Calculated properties

## Ni2TaAl (Fm-3m)
DFT-r2SCAN results
density: 10.34 g/cm3
ΔE vs. competing phases: 13 meV atom⁻¹
E$_{coh}$: 5.69 eV/atom
electronic density of states at the Fermi level N(E$_{F}$): 0.51 per eV per atom

## alpha-CsHF$_{2}$
DFT-PBE results
volume: 20 Å³/atom